Relaxed structures from a DFT study of interstitial Al at the Si core of the 90° Shockley partial in SiC (F-43m)

They can include metastable forms and reference structures, such as a clean host or a free molecule. Learned potentials proposed many of the starting structures, and made any amorphous part.

The defect in the dipole's cell (AlC288Si288, net moment 1 μB), relaxed in r2SCAN:
577
Lattice="15.0888 -15.1411 0.0158 16.9147 15.1411 -0.0209 0 0 12.3218" pbc="T T T"
Si 17.449 -12.281 0.014
C 12.052 -10.416 0.012
C 17.391 -10.395 0.008
Si 13.834 -9.779 0.011
C 8.441 -7.885 0.02
C 13.822 -7.885 0.009
Si 15.606 -7.253 0.007
Si 10.238 -7.247 0.007
C 15.646 -5.364 0.005
C 20.926 -5.376 0.005
Si 22.699 -4.783 0.021
Si 6.583 -4.721 0.021
Si 12.102 -4.736 0.011
Si 17.433 -4.73 0.002
C 12.249 -2.851 0.026
C 22.754 -2.898 0.023
C 27.844 -2.917 0.007
C 6.48 -2.818 0.025
C 17.545 -2.841 0
Si 2.864 -2.197 0.016
Si 14.077 -2.194 0.01
C 2.61 -0.308 0.036
C 14.316 -0.309 -0.001
Si 0.802 0.323 0.006
Si 6.029 0.379 0.016
C 16.289 2.216 -0.004
C 27.266 2.157 0.007
Si 18.087 2.846 -0.007
Si 29.04 2.83 -0.005
Si 12.833 2.9 -0.006
C 18.156 4.736 0
C 23.549 4.682 0.03
C 12.867 4.764 0.001
Si 25.35 5.328 0.007
Si 14.632 5.378 0
Si 19.95 5.354 0.005
C 9.338 7.245 -0.004
C 14.635 7.256 0.004
C 19.964 7.253 0.003
Si 11.103 7.852 0.018
Si 16.399 7.887 0
Si 21.751 7.88 0.009
C 11.08 9.715 0.046
C 16.36 9.775 -0.004
C 21.719 9.784 0
Si 12.826 10.355 0.005
Si 18.122 10.408 -0.005
C 18.024 12.298 -0.013
Si 14.467 12.907 -0.017
Si 8.249 -2.225 0.059
Si 23.543 2.756 0.066
Si 24.523 -2.323 0.17
Si 10.949 0.51 0.202
C 25.058 -0.5 0.606
Si 8.813 0.546 1.229
C 26.591 -0.494 1.317
C 13.049 -12.935 1.548
C 20.027 -10.363 1.533
Si 16.502 -9.769 1.549
C 16.49 -7.884 1.546
C 21.772 -7.874 1.539
Si 23.545 -7.29 1.55
Si 18.259 -7.246 1.544
C 18.292 -5.366 1.542
Si 9.358 -4.696 1.535
Si 14.775 -4.73 1.546
Si 20.066 -4.748 1.545
C 20.153 -2.866 1.538
C 9.388 -2.78 1.491
Si 16.709 -2.2 1.542
Si 11.324 -2.143 1.505
C 22.176 -0.38 1.489
C 16.949 -0.315 1.524
Si 18.77 0.314 1.496
Si 30.169 0.312 1.513
C 3.253 2.231 1.536
C 13.652 2.223 1.536
C 18.965 2.202 1.527
C 8.416 2.348 1.475
Si 20.797 2.805 1.533
Si 4.971 2.911 1.523
Si 10.192 2.934 1.524
Si 15.431 2.853 1.536
C 15.497 4.739 1.54
C 20.846 4.709 1.543
C 26.242 4.665 1.541
C 10.216 4.789 1.535
Si 6.692 5.413 1.514
Si 11.988 5.378 1.541
Si 17.276 5.369 1.54
C 17.289 7.26 1.541
Si 13.746 7.871 1.546
Si 19.068 7.889 1.542
C 13.711 9.748 1.548
C 19.035 9.786 1.538
Si 15.459 10.394 1.537
Si 20.812 10.426 1.541
C 15.367 12.28 1.525
Si 17.103 12.93 1.526
C 16.884 14.821 1.52
Si 14.809 -12.294 1.552
C 14.736 -10.406 1.55
Si 11.128 -9.805 1.553
C 11.128 -7.888 1.55
Si 12.93 -7.259 1.553
Si 7.538 -7.243 1.562
C 12.969 -5.361 1.554
C 23.541 -5.444 1.558
C 7.538 -5.313 1.553
Si 25.291 -4.838 1.624
C 3.809 -2.815 1.563
C 14.896 -2.838 1.553
Si 21.927 -2.269 1.553
Si 26.964 -2.33 1.555
Si 5.582 -2.148 1.59
C 5.338 -0.258 1.613
C 11.789 -0.308 1.606
Si 3.472 0.347 1.567
Si 13.526 0.333 1.561
Si 26.266 2.727 1.553
Si 22.652 5.325 1.569
C 11.987 7.241 1.554
C 22.662 7.247 1.552
C 25.264 -2.995 1.714
C 24.385 2.108 1.657
Si 23.922 0.233 1.869
C 9.088 -0.296 2.913
C 29.275 -0.337 3.012
Si 21.345 0.271 3.018
Si 27.399 0.264 2.964
Si 7.563 2.964 3.025
C 15.71 -12.926 3.091
Si 17.457 -12.283 3.095
C 12.048 -10.423 3.091
C 17.392 -10.401 3.088
Si 13.831 -9.783 3.089
Si 19.145 -9.755 3.083
C 8.44 -7.888 3.1
C 13.823 -7.89 3.089
C 19.129 -7.885 3.083
Si 15.606 -7.255 3.085
Si 20.892 -7.268 3.081
Si 10.237 -7.238 3.091
C 15.646 -5.366 3.084
C 20.903 -5.412 3.084
C 10.258 -5.317 3.084
Si 22.669 -4.843 3.091
Si 12.077 -4.707 3.087
Si 17.432 -4.732 3.082
Si 6.644 -4.647 3.099
C 22.679 -3.018 3.088
C 27.846 -2.904 3.102
C 12.154 -2.807 3.084
C 17.543 -2.847 3.079
C 6.631 -2.679 3.1
Si 2.855 -2.199 3.095
Si 14.026 -2.189 3.085
Si 19.331 -2.22 3.076
Si 8.583 -2.122 3.051
C 2.62 -0.307 3.089
C 14.311 -0.311 3.109
C 19.554 -0.332 3.054
Si 0.816 0.324 3.072
Si 16.114 0.323 3.082
Si 10.866 0.354 3.078
C 11.012 2.241 3.058
C 16.288 2.213 3.075
C 21.661 2.158 3.096
C 27.241 2.163 3.066
C 5.813 2.352 3.073
Si 18.089 2.842 3.071
Si 29.028 2.819 3.062
Si 12.79 2.855 3.072
C 12.846 4.735 3.08
C 18.159 4.736 3.077
C 23.545 4.68 3.13
C 7.574 4.813 3.05
Si 25.35 5.325 3.089
Si 9.341 5.4 3.072
Si 14.619 5.363 3.079
Si 19.956 5.357 3.082
C 14.627 7.244 3.084
C 9.337 7.253 3.081
C 19.973 7.263 3.081
Si 11.106 7.846 3.1
Si 16.394 7.881 3.081
Si 21.766 7.9 3.087
C 11.089 9.699 3.128
C 16.356 9.77 3.078
C 21.755 9.825 3.079
Si 12.825 10.357 3.094
Si 18.118 10.405 3.076
C 18.018 12.295 3.068
Si 14.461 12.916 3.057
Si 6.014 0.504 3.221
Si 23.532 2.757 3.186
Si 24.359 -2.347 3.266
C 23.849 -0.513 3.73
Si 8.105 0.507 4.266
C 22.311 -0.5 4.403
C 26.734 -0.381 4.549
C 13.034 -12.939 4.623
Si 14.802 -12.3 4.628
C 14.731 -10.411 4.629
C 20.026 -10.36 4.632
Si 11.147 -9.783 4.633
Si 16.499 -9.772 4.627
C 11.139 -7.877 4.629
C 16.487 -7.887 4.625
C 21.774 -7.875 4.623
Si 18.256 -7.25 4.621
Si 23.545 -7.281 4.636
Si 7.541 -7.236 4.641
Si 12.934 -7.25 4.625
C 12.971 -5.353 4.621
C 18.288 -5.374 4.621
C 23.543 -5.427 4.644
C 7.546 -5.303 4.638
Si 20.061 -4.761 4.621
Si 9.362 -4.669 4.629
Si 14.776 -4.729 4.622
C 20.141 -2.889 4.618
C 3.8 -2.832 4.628
C 14.888 -2.842 4.617
C 9.399 -2.739 4.635
Si 21.91 -2.326 4.61
Si 26.959 -2.273 4.632
Si 11.297 -2.154 4.645
Si 16.703 -2.202 4.615
Si 5.566 -2.148 4.634
C 16.949 -0.317 4.616
Si 3.413 0.337 4.648
Si 13.444 0.341 4.637
Si 18.75 0.317 4.6
Si 30.147 0.309 4.571
C 3.247 2.23 4.625
C 13.636 2.222 4.617
C 18.953 2.207 4.615
C 8.433 2.321 4.553
Si 15.426 2.847 4.614
Si 20.777 2.82 4.62
Si 26.337 2.806 4.638
Si 4.97 2.914 4.622
Si 10.194 2.903 4.595
C 15.493 4.735 4.619
C 20.84 4.721 4.627
C 26.278 4.71 4.624
C 10.213 4.767 4.608
Si 22.646 5.339 4.65
Si 6.695 5.408 4.598
Si 11.984 5.369 4.623
Si 17.274 5.364 4.618
C 11.985 7.234 4.637
C 17.287 7.256 4.62
C 22.662 7.258 4.632
Si 13.746 7.866 4.626
Si 19.067 7.885 4.621
C 13.713 9.74 4.627
C 19.032 9.78 4.616
Si 15.458 10.395 4.616
Si 20.809 10.418 4.617
C 15.364 12.285 4.603
Si 17.102 12.931 4.604
C 16.883 14.823 4.584
Si 25.3 -4.826 4.683
C 25.278 -2.975 4.739
C 5.16 -0.283 4.684
C 11.573 -0.268 4.686
C 24.557 2.141 4.742
Si 24.989 0.259 4.954
C 7.824 -0.277 5.997
Si 21.52 0.261 6.046
Si 19.344 -2.216 6.148
Si 8.319 -2.134 6.099
C 19.647 -0.335 6.097
C 29.359 -0.34 6.127
Si 16.107 0.326 6.145
Si 27.565 0.263 6.082
C 21.694 2.16 6.136
C 5.867 2.26 6.148
Si 7.583 2.935 6.105
C 7.576 4.79 6.132
Si 9.343 5.391 6.146
C 18.023 12.297 6.147
Si 14.467 12.907 6.144
C 15.701 -12.927 6.171
Si 17.447 -12.281 6.171
C 12.052 -10.416 6.174
C 17.389 -10.395 6.168
Si 13.834 -9.779 6.17
Si 19.14 -9.735 6.161
C 8.441 -7.882 6.181
C 13.823 -7.887 6.166
C 19.133 -7.864 6.162
Si 15.607 -7.254 6.165
Si 10.239 -7.243 6.169
Si 20.902 -7.245 6.16
C 15.648 -5.366 6.161
C 20.926 -5.375 6.165
C 10.27 -5.328 6.159
Si 22.699 -4.783 6.182
Si 6.597 -4.698 6.175
Si 12.093 -4.717 6.16
Si 17.434 -4.731 6.16
C 22.755 -2.899 6.183
C 27.843 -2.918 6.168
C 6.522 -2.802 6.173
C 12.199 -2.825 6.155
C 17.548 -2.843 6.153
Si 2.863 -2.198 6.172
Si 14.043 -2.198 6.155
C 2.604 -0.31 6.19
C 14.305 -0.314 6.154
Si 0.8 0.322 6.164
Si 6.042 0.367 6.179
C 16.283 2.214 6.155
C 27.266 2.157 6.167
C 11.067 2.34 6.155
Si 18.084 2.845 6.153
Si 23.544 2.757 6.226
Si 29.04 2.829 6.156
Si 12.826 2.897 6.157
C 18.155 4.736 6.16
C 23.549 4.683 6.191
C 12.865 4.762 6.164
Si 25.35 5.331 6.168
Si 14.63 5.376 6.162
Si 19.95 5.355 6.165
C 9.337 7.243 6.157
C 14.634 7.254 6.166
C 19.966 7.254 6.164
Si 11.103 7.852 6.179
Si 16.398 7.886 6.161
Si 21.754 7.886 6.17
C 11.08 9.714 6.207
C 16.359 9.774 6.157
C 21.728 9.79 6.161
Si 12.825 10.354 6.166
Si 18.122 10.407 6.155
Si 24.524 -2.323 6.33
Si 10.922 0.493 6.289
C 25.058 -0.499 6.767
Si 8.831 0.511 7.345
C 26.591 -0.494 7.478
C 9.411 -2.726 7.62
C 22.177 -0.379 7.649
C 8.444 2.318 7.644
C 13.048 -12.936 7.709
Si 14.807 -12.294 7.712
C 14.735 -10.406 7.71
C 20.024 -10.357 7.689
Si 11.129 -9.805 7.715
Si 16.501 -9.768 7.708
C 11.129 -7.887 7.711
C 16.489 -7.883 7.706
C 21.771 -7.872 7.696
Si 12.932 -7.26 7.707
Si 23.544 -7.289 7.709
Si 7.543 -7.235 7.722
Si 18.258 -7.245 7.703
C 12.974 -5.363 7.699
C 18.292 -5.365 7.702
C 23.541 -5.443 7.718
C 7.548 -5.297 7.714
Si 9.368 -4.667 7.679
Si 14.78 -4.732 7.699
Si 20.066 -4.747 7.704
C 20.154 -2.865 7.697
C 3.812 -2.816 7.717
C 14.904 -2.841 7.691
Si 21.927 -2.269 7.713
Si 26.964 -2.33 7.716
Si 11.35 -2.157 7.674
Si 16.715 -2.2 7.691
Si 5.587 -2.149 7.722
C 11.78 -0.306 7.728
C 16.96 -0.315 7.674
Si 3.456 0.347 7.718
Si 13.535 0.331 7.712
Si 18.776 0.315 7.652
Si 30.168 0.312 7.673
C 3.249 2.232 7.692
C 13.653 2.222 7.699
C 18.968 2.203 7.686
Si 26.267 2.727 7.714
Si 20.799 2.807 7.693
Si 4.965 2.918 7.669
Si 15.435 2.852 7.698
Si 10.201 2.956 7.683
C 15.497 4.739 7.701
C 20.849 4.712 7.703
C 26.243 4.667 7.702
C 10.217 4.799 7.699
Si 22.654 5.329 7.729
Si 6.688 5.418 7.662
Si 11.991 5.383 7.703
Si 17.277 5.369 7.701
C 11.987 7.244 7.716
C 17.289 7.26 7.702
C 22.666 7.253 7.713
Si 13.747 7.873 7.707
Si 19.069 7.889 7.702
C 13.711 9.749 7.709
C 19.036 9.787 7.698
Si 15.459 10.394 7.698
Si 20.814 10.426 7.698
C 15.367 12.28 7.686
Si 17.103 12.93 7.686
C 16.882 14.821 7.68
Si 25.291 -4.837 7.785
C 5.311 -0.26 7.763
C 24.385 2.108 7.817
C 25.263 -2.995 7.875
Si 23.923 0.233 8.03
Si 8.518 -2.166 9.15
Si 27.399 0.265 9.125
C 17.391 -10.4 9.248
Si 13.832 -9.783 9.25
Si 19.142 -9.751 9.241
C 13.823 -7.89 9.247
C 19.128 -7.882 9.243
Si 15.606 -7.255 9.245
Si 20.891 -7.265 9.24
C 15.647 -5.365 9.243
C 20.902 -5.41 9.244
C 10.264 -5.298 9.239
Si 12.097 -4.734 9.236
Si 17.433 -4.73 9.242
C 22.678 -3.016 9.249
C 12.226 -2.838 9.208
C 17.544 -2.844 9.236
Si 14.085 -2.187 9.232
Si 19.332 -2.218 9.235
C 2.616 -0.305 9.249
C 9.103 -0.277 9.154
C 14.351 -0.312 9.249
C 19.555 -0.331 9.214
C 29.276 -0.336 9.173
Si 0.813 0.324 9.233
Si 16.14 0.326 9.233
Si 21.346 0.272 9.178
Si 10.971 0.407 9.198
C 16.298 2.216 9.234
C 27.241 2.163 9.227
C 11.025 2.26 9.221
C 5.801 2.37 9.224
Si 18.096 2.845 9.231
Si 29.028 2.819 9.223
Si 12.81 2.867 9.237
Si 7.554 2.995 9.163
C 12.851 4.742 9.243
C 18.163 4.738 9.238
C 7.57 4.829 9.198
Si 25.351 5.327 9.249
Si 9.341 5.409 9.234
Si 14.624 5.368 9.242
Si 19.958 5.358 9.243
C 14.629 7.247 9.245
C 9.337 7.258 9.242
C 19.975 7.264 9.242
Si 16.396 7.883 9.241
Si 21.767 7.899 9.248
C 16.357 9.771 9.238
C 21.755 9.824 9.24
Si 18.119 10.405 9.236
C 18.02 12.296 9.227
Si 14.462 12.916 9.218
C 15.708 -12.926 9.251
Si 17.454 -12.281 9.253
C 12.048 -10.422 9.252
C 8.442 -7.883 9.261
Si 10.238 -7.234 9.251
Si 22.668 -4.842 9.252
Si 6.642 -4.654 9.258
C 27.847 -2.903 9.263
C 6.614 -2.681 9.251
Si 2.857 -2.199 9.251
Si 5.936 0.517 9.347
C 21.663 2.159 9.256
Si 23.533 2.758 9.347
C 23.547 4.682 9.291
Si 11.107 7.849 9.262
C 11.09 9.701 9.289
Si 12.825 10.358 9.255
Si 24.358 -2.347 9.428
C 23.849 -0.513 9.891
Si 7.972 0.646 10.359
C 22.31 -0.499 10.565
C 26.734 -0.381 10.71
Si 30.148 0.309 10.733
C 8.408 2.382 10.71
C 16.885 14.824 10.747
C 13.034 -12.939 10.785
Si 14.802 -12.299 10.79
C 14.732 -10.41 10.791
C 20.023 -10.354 10.792
Si 11.147 -9.783 10.794
Si 16.499 -9.771 10.789
C 11.139 -7.875 10.789
C 16.486 -7.886 10.787
C 21.773 -7.869 10.782
Si 12.936 -7.255 10.786
Si 23.545 -7.278 10.798
Si 7.541 -7.24 10.804
Si 18.256 -7.249 10.784
C 12.976 -5.358 10.783
C 18.287 -5.372 10.784
C 23.543 -5.425 10.805
C 7.543 -5.303 10.802
Si 20.06 -4.761 10.783
Si 25.3 -4.825 10.844
Si 9.36 -4.686 10.788
Si 14.783 -4.729 10.785
C 20.139 -2.888 10.78
C 3.798 -2.833 10.788
C 14.905 -2.841 10.781
C 9.342 -2.744 10.78
Si 21.909 -2.325 10.771
Si 26.959 -2.272 10.793
Si 11.562 -2.217 10.793
Si 16.715 -2.199 10.778
Si 5.556 -2.148 10.791
C 5.155 -0.281 10.84
C 11.695 -0.279 10.793
C 16.957 -0.314 10.779
Si 3.402 0.338 10.811
Si 18.754 0.32 10.762
Si 13.517 0.35 10.779
C 3.243 2.231 10.783
C 13.655 2.228 10.776
C 18.956 2.209 10.776
Si 20.779 2.821 10.781
Si 26.337 2.806 10.799
Si 4.96 2.924 10.782
Si 10.193 2.908 10.761
Si 15.441 2.853 10.775
C 15.499 4.74 10.78
C 20.841 4.721 10.788
C 26.278 4.71 10.784
C 10.212 4.77 10.768
Si 22.647 5.338 10.811
Si 6.691 5.417 10.757
Si 11.985 5.372 10.786
Si 17.279 5.367 10.779
C 11.985 7.237 10.798
C 17.289 7.258 10.781
C 22.662 7.257 10.793
Si 13.747 7.867 10.787
Si 19.068 7.885 10.782
C 13.714 9.742 10.788
C 19.032 9.78 10.776
Si 15.459 10.396 10.777
Si 20.807 10.416 10.777
C 15.366 12.286 10.764
Si 17.104 12.931 10.765
C 25.278 -2.974 10.9
C 24.557 2.141 10.903
Al 9.679 -0.781 11.091
Si 24.989 0.259 11.115
C 7.844 -0.27 12.127
Si 21.518 0.261 12.209
Si 27.565 0.264 12.243
C 15.703 -12.926 12.333
Si 19.142 -9.736 12.326
C 19.134 -7.865 12.325
Si 20.903 -7.246 12.324
C 10.269 -5.326 12.32
Si 19.342 -2.216 12.313
C 19.644 -0.335 12.262
C 29.359 -0.339 12.289
Si 16.114 0.33 12.311
C 21.693 2.159 12.299
C 5.856 2.266 12.304
C 11.072 2.344 12.304
Si 7.563 2.966 12.278
C 7.57 4.81 12.292
Si 9.343 5.393 12.309
